* O vacancy with added H near the amorphous Al2O3/amorphous InGa3Zn2O8 interface, a-Al2O3 side of interface 1, d = 2.0 Å: HISS (remark: one site in one model; includes a wider rearrangement of the stack; an unsure charge correction; a lower structure may be missing; the passivant doesn't stay bonded at the defect; not checked against measurements) binding energy (positive if bound) relative to a free H atom (Fermi level at the VBM of amorphous InGa3Zn2O8) 7.16 eV, binding energy (positive if bound) relative to a free H atom (Fermi level at mid-gap of amorphous InGa3Zn2O8) 5.25 eV, binding energy (positive if bound) relative to a free H atom (Fermi level at the CBM of amorphous InGa3Zn2O8) 3.35 eV
* H-decorated N dangling bond at an Si–N–Si site close to the Si3N4-on-Si(001) interface, a-Si3N4 side of interface 2, d = 0.6 Å: DFT (r2SCAN) (remark: one site in one model; a lower structure may be missing; not checked against measurements) binding energy (positive if bound) relative to a free H atom (Fermi level at the VBM of Si) 3.60 eV, binding energy (positive if bound) relative to a free H atom (Fermi level at mid-gap of Si) 3.22 eV, binding energy (positive if bound) relative to a free H atom (Fermi level at the CBM of Si) 2.84 eV
* an O vacancy with added H near the interface of amorphous SiO2 on amorphous InGaZnO4 (model 2), 6.6 Å into the amorphous InGaZnO4 from interface 1: hybrid DFT (HSE06) (remark: one site in one model; a nearby site is lower; a lower state of another sort isn't counted; a lower structure may be missing; the passivant doesn't stay bonded at the defect; not checked against measurements) binding energy (positive if bound) relative to a free H atom (charge +2 before and after) 3.14 eV
* N on O's site with added H near the interface of amorphous HfO2 on amorphous InGaZn4O7, 0.5 Å into the amorphous InGaZn4O7 from interface 1: DFT (r2SCAN) (remark: one site in one model; not checked against measurements) binding energy (positive if bound) relative to a free H atom (charge 0 before and after) 4.21 eV, binding energy (positive if bound) relative to a free H atom (Fermi level at the CBM of amorphous InGaZn4O7) 3.79 eV